First-principles data

shorted capacitor of tetragonal (P4mm) BaTiO3 (001) on SrO-ended SrRuO3(001) and under TiN(001), 17 cation planes thick, ending in TiO2, cubic perovskite SrRuO3 and rock-salt TiN strained to fit the film, abrupt single-domain model, polarized away from the top interface by r2SCAN+rVV10 (remark: not checked against measurements; the top electrode is strained by up to 6.1%; a band edge is near the Fermi level in r2SCAN+rVV10, so carriers may spill into the film) -> polarisation along the film normal at mid-thickness as a proportion of its bulk value 100 %
gallium phosphide (GaP), complex of substitutional O on the P site and substitutional Zn on the Ga site, lowest-energy configuration for each charge state by DD-r2SCAN (remark: the pair may not be bound; not checked against measurements) -> charge-state -2 relaxation volume, Fermi level pinned to the valence band edge -14.1 Å3, Ω_rel for q = -2 with EF at the conduction-band minimum -8.4 Å3, biaxial strain coefficient of the defect formation energy ((001) plane, tensile positive), lowest value over all orientations, charge state -2, Fermi energy at the valence-band edge 38 meV/%, biaxial strain coefficient of the defect formation energy ((001) plane, tensile positive), highest value over all orientations, charge state -2, Fermi energy at the valence-band edge 180 meV/%, strain derivative of the defect formation energy for uniaxial stress along [110] (tensile strain positive), charge state -2, EF at the VBM, minimum over defect orientations -50 meV/%, formation energy change per unit tensile strain under [110] uniaxial stress, highest value over orientations, q = -2, EF at the valence band maximum 90 meV/%
a-InGaZnO4 with 6.9 surface OH sites per nm², band of the O-H stretch of OH bonded to Ga and In (one mode per cell) at the reacting site before the step O-SiH2(NEt2)* + H2O → O-SiH2(OH)* + HNEt2 (earlier: SiH2(NEt2)2 binds at O-H and loses NEt2 as HNEt2), in-plane cell area of 1.2 nm² by rev-vdW-DF2 (remark: such values missed their lab check in r2SCAN+rVV10; one small patch, and a learned potential made the glass) -> ν̃_harm 3668 cm^-1
O-covered Ir(111) at a coverage of 3.9 O atoms/nm², starting from the clean surface, removal of one surface atom as IrO3(g), surface area of 0.76 nm² per cell by rev-vdW-DF2//r2SCAN+rVV10 (remark: not checked against measurements; an upper bound) -> E_removal (easiest site found, any ligands from the surface) 6.58 eV
Mo [Im-3m], periodically ordered alloy containing 1 Pd_Mo per 16 Mo lattice sites, charge-neutral Mo15Pd cell with Pm-3m symmetry, uniaxial tensile loading along [100], all other stress components relaxed to zero by r²SCAN -> E_strain at tensile strain ε = 1% 1.6 meV atom⁻¹, E_strain at tensile strain ε = 2.5% 9.6 meV atom⁻¹, E_strain at tensile strain ε = 5% 36.0 meV atom⁻¹, E_strain at tensile strain ε = 7.5% 75.5 meV atom⁻¹, E_strain at tensile strain ε = 10% 124.4 meV atom⁻¹, E_strain at tensile strain ε = 11.2% 150.8 meV atom⁻¹
am-In2O3, O atom (bonded to 3 In; 2.71 Å from the defect) at an O vacancy holding one H (charge -1; as H on metal; the missing O was bonded to 4 In; nearest metals In at 1.9 Å, In at 2.2 Å, In at 2.4 Å, In at 2.4 Å and In at 3.4 Å) by r²SCAN (remark: such values missed their lab check; a learned potential made the glass; it may ionize in a larger cell; metals trap two of the electrons, and in HSE06 such forms are almost never as stable as charge +1; includes a lasting rearrangement of the glass) -> NQCC C_Q for ¹⁷O 4.94 MHz, asymmetry ηQ of the quadrupole coupling tensor 0.41
heavily doped GaP (F-43m) with 3.12% substitution of P by Ge ([Ge] = 7.7×10²⁰ cm⁻³), periodic dopants in the neutral charge state, lattice vectors of the r2SCAN-relaxed undoped host, spin-orbit effects omitted by HSE06 on r2SCAN geometries (remark: not checked against measurements) -> Fermi velocity relative to that of the undoped band, corrected for supercell zone folding 1, spectral weight of the band crossing EF after unfolding 72 %, Ge character of the band at the Fermi surface 12 %, fraction of the band on the replaced host atom prior to doping, at the Fermi surface 2.3 %
gaseous AsCl2(SH), name: dichloro(sulfanyl)arsine by binary-encounter-Bethe (BEB) theory on G0W0 levels//ωB97X-D3(BJ) (remark: this method missed its lab check) -> peak total electron-impact ionisation cross-section 14.9 Å²
Mo3Si [Pm-3n], Sn migration by the vacancy mechanism, on Mo's site, paired with a vacancy of Mo by r²SCAN (remark: this method missed its lab check; an upper bound) -> Q at fixed vacancy concentration 1.92 eV
amorphous GaZnO_x (Ga/Zn = 5/1), O atom (bonded to 2 Ga and 1 Zn at 1.89 to 1.94 Å), pristine structure from quench run 6 by r2SCAN with semicore states (remark: such values missed their lab check; a learned potential made the glass) -> NQCC C_Q for ¹⁷O 4.93 MHz
clean GaAs(001) with the β2(2×4) reconstruction, reaction Si2H6(g) → SiH3* + SiH3* (dissociative adsorption) at the two atoms of one dimer (bare As and bare As), dimer in the top layer, surface cell of 2.55 nm² by transition-state theory on rev-vdW-DF2//r2SCAN+rVV10 (remark: r2SCAN+rVV10 missed its lab check on barriers) -> log10 of the reaction rate per free site in s⁻¹ from the gas at 1 Torr and 400 °C -9.1, log10 of the reaction rate per free site in s⁻¹ from the gas at 1 Torr and 550 °C -7.0, log10 of the reaction rate per free site in s⁻¹ from the gas at 1 Torr and 700 °C -5.5, lg(k/s⁻¹), adsorbed state → TS, at 400 °C -2.0, lg(k/s⁻¹), adsorbed state → TS, at 550 °C 0.6, lg(k/s⁻¹), adsorbed state → TS, at 700 °C 2.4
hexagonal La2O3 [P-3m1], substitutional Sb on the La site, charge -1, spin 1/2, about Cs symmetry, nucleus: La with 7 O at 2.33 to 2.79 Å, 3.93 Å from the atom with the most spin by PBEsol on HSE06 geometries (remark: this charge is never the stable one; the isotropic part lacks core polarization) -> ¹³⁹La isotropic hyperfine coupling constant 9.50 MHz, ¹³⁹La dipolar hyperfine term A_dip (A∥ = A_iso + 2A_dip) 2.01 MHz